Crystal  Case  Theory  Remark  Result
AlMe2Cl adsorbed on fluorinated bixbyite In2O3(111), with 10.1 F per nm²  molecularly adsorbed at 0.56 per nm²  rev-vdW-DF2//r2SCAN+rVV10  not checked against measurements; one of several forms of this termination; a bond of the surface opens  energy of adsorption from one-half of an isolated [(CH3)2AlCl]2 molecule -1.51 eV
AlCl3 adsorbed on Si0.5Ge0.5(100)-(2×1), with one H on each dimer atom  coverage 0.82 per nm², intact  rev-vdW-DF2//r2SCAN+rVV10  not checked against measurements; one random arrangement of the alloy  adsorption energy per half Al2Cl6 molecule consumed, free Al2Cl6 as reference -0.14 eV
Si/Ta(110)  most favorable site, 1.6 Si atoms nm⁻²  BEEF-vdW on rescaled rev-vdW-DF2 geometries  the same calculation in rev-vdW-DF2 missed its lab check on pure metals  adsorption energy (Si taken from solid Si, negative if exothermic) -0.64 eV
P/CoAl(110) (Al–Co-terminated surface)  most favorable site, 1.5 P atoms nm⁻²  r2SCAN+rVV10 on rescaled rev-vdW-DF2 geometries  the same calculation in rev-vdW-DF2 missed its lab check on pure metals; the slab may have a lower magnetic state  energy change on dissociating gaseous PH3 into one P adatom and 3/2 H2(g) (negative if energy is released) -1.56 eV
AlCl3/MgO(100) adsorption system with a bare substrate  molecularly adsorbed at 0.71 per nm²  HSE06-D3//r2SCAN+rVV10  not checked against measurements  adsorption energy per half Al2Cl6 molecule consumed, free Al2Cl6 as reference -2.54 eV
AlMe2Cl adsorbed on fluorinated monoclinic ZrO2(-111), with 18.0 F per nm²  molecularly adsorbed at 0.75 per nm²  ωB97M-V//r2SCAN+rVV10  not checked against measurements; the surface is metastable, as it has a lower form; at best metastable, as a reacted form is lower in r2SCAN+rVV10; a bond of the surface opens  energy of adsorption from one-half of an isolated [(CH3)2AlCl]2 molecule -0.80 eV
clean AlN(11-20) surface  reaction GaCl(g) → GaCl* (adsorption of a growth species), slab area 1.07 nm² per cell  rev-vdW-DF2//r2SCAN+rVV10  not checked against measurements  adsorption energy (negative if bound) -2.01 eV
AlMe2Cl adsorbed on hydroxylated hexagonal La2O3(0001), with 10.0 OH per nm²  coverage 0.83 per nm², intact  rev-vdW-DF2//r2SCAN+rVV10  not checked against measurements; one of several forms of this termination; the surface is metastable, as it has a lower form  energy of adsorption from one-half of an isolated [(CH3)2AlCl]2 molecule -1.87 eV
AlCl3 adsorbed on Cl-terminated Si(100)-(2×1) with one Cl per dimer atom  molecularly adsorbed at 0.85 per nm²  HSE06-D3//r2SCAN+rVV10  not checked against measurements  adsorption energy per half Al2Cl6 molecule consumed, free Al2Cl6 as reference 0.15 eV
AlCl3 adsorbed on diamond(100)-(2×1), with one H on each dimer atom  coverage 0.99 per nm², intact  r2SCAN+rVV10  not checked against measurements  adsorption energy per half Al2Cl6 molecule consumed, free Al2Cl6 as reference 0.25 eV
clean GaN(0001)-2×2 with Ga adatoms  reaction AlCH3(g) → AlCH3* (adsorption of a growth species), 1.05 nm² cell  r2SCAN+rVV10  not checked against measurements  adsorption energy E_ads (negative if bound) -3.15 eV
AlMe2Cl adsorbed on dried amorphous SiO2, with strained, exposed Si and 1.4 free OH per nm²  coverage 0.69 per nm², intact  rev-vdW-DF2//r2SCAN+rVV10  the same calculation in r2SCAN+rVV10 missed its lab check; one small patch, and a learned potential made the glass; the surface is metastable, as it has a lower form; at best metastable, as a reacted form is lower in r2SCAN+rVV10  energy of adsorption from one-half of an isolated [(CH3)2AlCl]2 molecule -0.96 eV
atomic Si on the stepped Ir(211) surface  most favorable site, 1.4 Si atoms nm⁻²  r2SCAN+rVV10 on rescaled rev-vdW-DF2 geometries  the same calculation in rev-vdW-DF2 missed its lab check on pure metals  adsorption energy (Si taken from solid Si, negative if exothermic) -2.39 eV
O/NiAl(110) (Al–Ni-terminated surface)  most favorable site, 1.4 O atoms nm⁻²  r2SCAN+rVV10 on rescaled rev-vdW-DF2 geometries  the same calculation in rev-vdW-DF2 missed its lab check on pure metals  adsorption energy Ead of oxygen with μ_O = E(H2O) − E(H2) (gas-phase molecules, Ead < 0 exothermic) -0.86 eV
O/W(110)  most favorable site, 1.8 O atoms nm⁻²  rev-vdW-DF2  this method missed its lab check on pure metals  adsorption energy Ead of oxygen with μ_O = E(H2O) − E(H2) (gas-phase molecules, Ead < 0 exothermic) -1.95 eV
AlMe2Cl adsorbed on 4H-SiC(000-1), with one H on each top C atom  molecularly adsorbed at 1.02 per nm²  ωB97M-V//r2SCAN+rVV10  not checked against measurements  energy of adsorption from one-half of an isolated [(CH3)2AlCl]2 molecule 0.16 eV
AlCl3 adsorbed on Ge(100)-(2×1), with one OH and one H on each dimer, and every OH on the same side of the row  coverage 0.78 per nm², intact  rev-vdW-DF2//r2SCAN+rVV10  not checked against measurements  adsorption energy per half Al2Cl6 molecule consumed, free Al2Cl6 as reference -1.56 eV
one Cl2 molecule on free-standing monolayer h-BN with a ten-atom hole (two fused rings) whose 8 rim atoms each carry one H  the relaxed defect's two sides differ, and one is called the upper  rev-vdW-DF2 on r2SCAN+rVV10 geometries  r2SCAN+rVV10 missed its lab check on the few such cases measured; the molecule can also react with the sheet  adsorption energy (in its physisorption well on the upper side, negative if bound) -0.303 eV; adsorption energy in the well inside the pore (vs. free gas, negative if bound) -0.042 eV
AlCl3 on InP(100) (2×2) with P dimers each bearing a single H  molecularly adsorbed at 0.72 per nm²  ωB97M-V//r2SCAN+rVV10  not checked against measurements  adsorption energy per half Al2Cl6 molecule consumed, free Al2Cl6 as reference -1.21 eV
clean GaAs(111)A-2×2  reaction As2(g) → As2* (adsorption of a growth species), 1.66 nm² cell  HSE06-D3(BJ)//r2SCAN+rVV10  not checked against measurements; includes a rearrangement of the surface  adsorption energy E_ads (negative if bound) -1.43 eV
AlMe3 adsorbed on bare monoclinic HfO2(-111)  coverage 0.76 per nm², intact  rev-vdW-DF2//r2SCAN+rVV10  not checked against measurements  adsorption energy relative to half a TMA dimer in the gas phase -1.54 eV
Me3Al on the unpassivated Nb(110) surface  molecularly adsorbed at 0.81 per nm²  vdW-DF2  the same calculation in r2SCAN+rVV10 missed its lab check; at best metastable, as a reacted form is lower in r2SCAN+rVV10  adsorption energy relative to half a TMA dimer in the gas phase -0.59 eV
single Kr atom on pristine freestanding graphene  -  HSE06-D3(BJ) on r2SCAN+rVV10 geometries  r2SCAN+rVV10 missed its lab check on the few such cases measured  physisorption binding energy Eb (negative for a bound state) -0.137 eV
H/GaP(001)-(2×2)  reaction InCl(g) → InCl* (adsorption of a growth species), one H on each dimer, 1.18 nm² cell  RPBE//r2SCAN+rVV10  not checked against measurements  adsorption energy (negative if bound) -0.08 eV